With PBEsol, we obtain for TaIrAl (space group P-62m) a softest optical mode frequency at q = 0 (negative if unstable) of 98.62 1/cm. Calculations on Sc4Ir3Ag (space group R-3m) with PBEsol yield a softest optical mode frequency at q = 0 (negative if unstable) of 83.08 1/cm. Calculations on CdLiPSe4 (space group I-4) with MACE-MPA-0 (machine-learned potential) yield a softest optical mode frequency at q = 0 (negative if unstable) of 33.67 1/cm. With MACE-MPA-0+D3(BJ) (machine-learned potential), we obtain for InRhBr6 (space group C2) a softest optical mode frequency at q = 0 (negative if unstable) of 56.19 1/cm. Calculations on Al2CuAgTe4 (space group I-42m) with PBEsol yield a softest optical mode frequency at q = 0 (negative if unstable) of 45.55 1/cm. With MACE-MPA-0 (machine-learned potential), we obtain for ordered Mg0.5Cd0.25Zn0.25Te (space group R3m) a softest optical mode frequency at q = 0 (negative if unstable) of 24.54 1/cm. With PET-OMat-S (machine-learned potential), we obtain for V2Nb2C3 (space group C2/m) a softest optical mode frequency at q = 0 (negative if unstable) of 178.2 1/cm. Calculations on In2TeS4 (space group I4/m) with PBEsol yield a softest optical mode frequency at q = 0 (negative if unstable) of 56.89 1/cm.